the second transition state in the aqueous cleavage of the Si-C bond of SiF3-CH2NH2 (a cluster model of a low-k film, as made or after a plasma) by water (3 further explicit waters, in pure water, associative path; at this point: Si-O forms) was studied in ωB97M-V/SMD//B3LYP-D4, where its bond order (Wiberg) of the Si–C linkage to the departing fragment equals 0.68, its IAO charge on the central Si atom equals 1.88 e, its intrinsic atomic orbital (IAO) charge of the departing carbon equals -0.56 e and its Wiberg bond order (WBO) of the forming silicon–oxygen bond equals 0.17.